Simulation summary

| formula | space group | theory | result |
|---|---|---|---|
| Li2SiF6 | P321, trigonal | DFT-r2SCAN | nearest neighbours (Si–F) 1.69 Å; nearest neighbours (Li–F) 1.93 Å |
| Sr2CuF6 | Pba2, orthorhombic | DFT-r2SCAN | nearest neighbours (Cu–F) 1.89 Å; nearest neighbours (Sr–F) 2.42 Å |
| YZn5 | P6/mmm, hexagonal | DFT-r2SCAN | nearest neighbours (Zn–Zn) 2.56 Å; nearest neighbours (Y–Zn) 3.04 Å |
| Ca2PI | R-3m | r²SCAN+rVV10 | nearest neighbours (Ca–P) 2.84 Å; nearest neighbours (Ca–I) 3.36 Å |
| RuPSe | P21/c, monoclinic | DFT-r2SCAN | nearest neighbours (Ru–P) 2.39 Å; nearest neighbours (P–Se) 2.40 Å |
| Co(VO)2(PO4)2 | P21/c, monoclinic | r²SCAN+U | nearest neighbours (P–O) 1.52 Å; nearest neighbours (V–O) 1.66 Å; nearest neighbours (Co–O) 2.07 Å |
| NaTbGeO4 | Pnma | DFT-r2SCAN | nearest neighbours (Ge–O) 1.73 Å; nearest neighbours (Tb–O) 2.23 Å; nearest neighbours (Na–O) 2.38 Å |
| zircon-type DyAsO4 | - | DFT-r2SCAN | nearest neighbours (As–O) 1.69 Å; nearest neighbours (Dy–O) 2.30 Å |
| Ba2MgF6 | I4/mmm | DFT-r2SCAN | nearest neighbours (Mg–F) 1.92 Å; nearest neighbours (Ba–F) 2.59 Å |
| NbO2F | Cc | DFT-r2SCAN | nearest neighbours (Nb–O) 1.83 Å; nearest neighbours (Nb–F) 2.10 Å |
| Sr3GeN3 | R-3 | DFT-r2SCAN | nearest neighbours (Ge–N) 1.92 Å; nearest neighbours (Sr–N) 2.57 Å |
| BaSrS2 | R-3m | r²SCAN+rVV10 | nearest neighbours (Sr–S) 3.04 Å; nearest neighbours (Ba–S) 3.16 Å |